Computed values

Within AM05, cubic Mg1 Rh1 Ru1 Si1 (space group F-43m) is found to have a density of states N(E) averaged over approximately E_F ± 0.2 eV of 0.307 states/eV per atom and a ⟨v_F⟩ of 7.483 10⁵ m/s.
Within DFT-HSE06, rhombohedral C1 Mo1 N1 Nb1 (space group R3m) (cell parameters taken from NbZrCN) is found to have a density of states N(E) averaged over approximately E_F ± 0.2 eV of 0.321 states/eV per atom and a ⟨v_F⟩ of 6.031 10⁵ m/s.
tetragonal In1 La1 N1 (space group P4/nmm) was studied in r2SCAN+rVV10 (remark: doubtful), where its density of states N(E) averaged over approximately E_F ± 0.2 eV equals 0.750 states/eV per atom.
monoclinic ordered TiS0.5Se1.5 (space group Pm) (-3% axial strain in the [100] direction) was studied in BEEF-vdW, where its density of states N(E) averaged over approximately E_F ± 0.2 eV equals 0.244 states/eV per atom, its ΔE vs. the undeformed cell equals 1.306 meV/atom and its uniaxial stress (tension positive) equals -0.498 GPa.